At the GGA-PBE level, ScRuP (space group P6̄2m) shows a density of states within about 0.4 eV of the Fermi level of 0.379 states/eV per atom.
According to GGA-PBE, Co₃Ir (space group Pm3̄m) has a density of states within about 0.4 eV of the Fermi level of 1.316 states/eV per atom, a spin polarisation near the Fermi level of -39.70 % and a largest spin moment on one atom of 1.778 μB.